LDA run on InPbClI2 (Cmcm), sheet, 2 layers finished: conduction band minimum below the vacuum level = 3.58 eV
mBEEF run on RbHgBiBr6 (P312), (11-20) surface, 11.0 Å film finished: conduction band minimum below the vacuum level = 4.09 eV
HSE06 run on Sn2NiF6 (P-3), (10-10) surface, 20.3 Å film finished: conduction band minimum below the vacuum level = 2.64 eV
r²SCAN+D3(BJ)-ATM+SOC run on ordered Sc0.75In0.25N(010) slab (Pmmn, No. 59), 11.3 Å thin film finished: conduction band minimum below the vacuum level = 2.90 eV
r²SCAN+rVV10 run on In3AlO6 (P-6m2), (11-20) surface, 6.8 Å film finished: conduction band minimum below the vacuum level = 4.63 eV
LDA run on CaMgSi2P4 (I-4), (100) surface, 15.8 Å film finished: conduction band minimum below the vacuum level = 4.73 eV
r2SCAN run on Sr2CdSb2 (Cmc21), (100) surface, 9.5 Å film finished: conduction band minimum below the vacuum level = 3.02 eV
LDA run on CsHgBrI2(010) slab (P21/m, No. 11), 10.1 Å thin film finished: conduction band minimum below the vacuum level = 4.07 eV
BLYP run on ordered Cd0.8Hg0.2S0.2Se0.8(100) slab (Imm2, No. 44), 6.4 Å thin film finished: conduction band minimum below the vacuum level = 3.94 eV
LDA run on Al3B2P4As(010) slab (Cm, No. 8), 7.1 Å thin film finished: conduction band minimum below the vacuum level = 4.61 eV
HSE06 run on ordered Hg0.8Zn0.2Se0.8Te0.2(010) slab (Imm2, No. 44), 8.7 Å thin film finished: conduction band minimum below the vacuum level = 4.33 eV
WC run on AlB3N4(11-20) slab (R3m, No. 160), 4.0 Å thin film finished: conduction band minimum below the vacuum level = 4.66 eV
HSE06 run on Zn2SiO4 (I-42m), (101) surface, 8.1 Å film finished: conduction band minimum below the vacuum level = 3.48 eV
r2SCAN run on BiIn3Te6, sheet finished: conduction band minimum below the vacuum level = 4.29 eV
LDA run on CuC3NH4I (P-1), sheet, 2 layers finished: conduction band minimum below the vacuum level = 3.70 eV
HISS run on ordered Sc0.6Ga0.4N(010) slab (Immm, No. 71), 8.9 Å thin film finished: conduction band minimum below the vacuum level = 2.29 eV